Relaxed structures from a DFT study of the gas-phase oxidative addition CuCp + CH3CH2I → Cu(C2H5)CpI

They can include metastable forms and fragments. Learned potentials proposed many of the starting structures.

A free molecule (7 C, 1 Cu, 10 H and 1 I atoms, singlet), relaxed in ωB97X-D3(BJ):
19
pbc="F F F"
Cu -0.26 -0.607 -0.268
C -1.653 0.755 -0.087
H -1.583 1.111 0.949
H -2.586 0.2 -0.233
C -1.426 1.838 -1.118
H -2.211 2.611 -1.025
H -1.471 1.434 -2.14
H -0.454 2.339 -0.987
C 1.116 -1.939 1
H 0.926 -2.99 1.218
C 0.661 -0.845 1.731
H 0.069 -0.869 2.645
C 1.061 0.358 1.013
H 0.893 1.381 1.35
C 1.867 -0.036 -0.1
H 2.332 0.631 -0.824
C 1.827 -1.441 -0.159
H 2.268 -2.062 -0.938
I -1.376 -1.867 -2.027

The reactants' complex (7 C, 1 Cu, 10 H and 1 I atoms, singlet), relaxed in ωB97X-D3(BJ):
19
pbc="F F F"
Cu -0.948 -0.297 -0.54
C 0.24 -1.795 -1.665
H 0.578 -1.67 -2.695
C -1.001 -2.369 -1.254
H -1.771 -2.771 -1.914
C -1.028 -2.384 0.175
H -1.826 -2.792 0.796
C 0.192 -1.818 0.644
H 0.49 -1.713 1.688
C 0.973 -1.448 -0.493
H 1.975 -1.018 -0.47
C 0.682 2.217 1.369
H 0.854 1.15 1.16
H 0.016 2.295 2.241
H 1.647 2.683 1.627
C 0.094 2.913 0.159
H 0.742 2.848 -0.724
H -0.163 3.964 0.344
I -1.745 2.006 -0.449
